Calculations on MgAl in Fd3̄m, cubic with PET-OMAD-S (machine-learned potential) yield an energy relative to the R-3m order of 1.709 meV/atom.
With MS2, we obtain for TiNbC2 in Imma (remark: doubtful: it includes the strain energy of another functional's geometry) an energy relative to the R-3m order of 3.290 meV/atom.
With LAK, we obtain for L10 PdAu (remark: doubtful: it includes the strain energy of another functional's geometry) an energy relative to the R-3m order of -22.90 meV/atom.
With PBEsol, we obtain for SnGeTe2 in P4/mmm an energy relative to the R-3m order of 25.68 meV/atom.
Calculations on L10 PdPt in P4/mmm, tetragonal with LDA yield an energy relative to the R-3m order of 7.090 meV/atom.
Calculations on ZrTaC₂ in P4/mmm, tetragonal with PBE (remark: doubtful: it includes the strain energy of another functional's geometry) yield an energy relative to the R-3m order of 41.03 meV/atom.
Calculations on FeCoSi₄ in P4/mmm, tetragonal with WC (remark: doubtful: it includes the strain energy of another functional's geometry) yield an energy relative to the R-3m order of 4.530 meV/atom.
Calculations on L10 AuAg in P4/mmm with r2SCAN (remark: doubtful: it includes the strain energy of another functional's geometry) yield an energy relative to the R-3m order of -21.43 meV/atom.
Calculations on Nb₂CN in Imma, orthorhombic with optB86b-vdW (remark: doubtful: it includes the strain energy of another functional's geometry) yield an energy relative to the R-3m order of 16.76 meV/atom.